Calculated properties

(001)-oriented Ti3CN2 surface (P4/nmm), 12.7 Å thick by HSE06 (remark: doubtful: it includes the strain energy of another functional's geometry) → specific surface energy 1.87 J/m^2
(10-11)-oriented CuAg6 surface (R-3), 14.2 Å thick by vdW-DF2 (remark: doubtful: it includes the strain energy of another functional's geometry) → specific surface energy 0.76 J/m^2
(110)-oriented Ni3PtFe3Mn surface (P4mm), 9.2 Å thick by SevenNet-0 (machine-learned potential) → specific surface energy 1.55 J/m^2
(10-11)-oriented Co2Sb3 surface (R-3c), 5.2 Å thick by HSE06 (remark: doubtful: it includes the strain energy of another functional's geometry) → specific surface energy 1.16 J/m^2
(010)-oriented CdPb3SeTe3 surface (Amm2), 8.8 Å thick by HISS (remark: doubtful: it includes the strain energy of another functional's geometry) → specific surface energy 0.25 J/m^2
La2PtPd2 (Immm), (010) surface, 13.3 Å film by HSE06 (remark: doubtful: it includes the strain energy of another functional's geometry) → specific surface energy 0.94 J/m^2
(010)-oriented Cd2MgSTe2 surface (Imm2), 6.6 Å thick by PBEsol → specific surface energy 0.32 J/m^2
(100)-oriented NiIr2Ca2 surface (Immm), 10.8 Å thick by r2SCAN+rVV10 (remark: doubtful: it includes the strain energy of another functional's geometry) → specific surface energy 1.64 J/m^2
(0001)-oriented Fe3Mn surface (P63/mmc), 9.7 Å thick by HSE06 (remark: doubtful: it includes the strain energy of another functional's geometry) → specific surface energy 1.90 J/m^2
(010)-oriented Al3NiY surface (Pnma), 8.0 Å thick by LDA (remark: doubtful: it includes the strain energy of another functional's geometry) → specific surface energy 1.77 J/m^2
(100)-oriented AlB2PAs2 surface (Imm2), 5.3 Å thick by SCAN (remark: doubtful: it includes the strain energy of another functional's geometry) → specific surface energy 1.20 J/m^2
(11-20)-oriented GaPdSc surface (P-6m2), 13.1 Å thick by r2SCAN+SOC (remark: doubtful: it includes the strain energy of another functional's geometry) → specific surface energy 1.64 J/m^2